Calculations on the band of the O-H stretch of weakly hydrogen-bonded OH bonded to Si (3 modes per cell) at the reacting site after the step O-SiMe3* + Al2Me6 → O-Al2Me5* + SiMe4 (earlier: SiMe3(NMe2) binds at O-H and loses NMe2 as HNMe2) on hydroxylated α-cristobalite SiO₂(101) (single silanols, 4.9 OH/nm²) (cell area 1.6 nm²) with DFT (PBEsol) (remark: not checked against measurements; the product may have lower forms; rough, from few k-points) yield an infrared intensity (per cell, summed over both in-plane directions) of 1700 km/mol.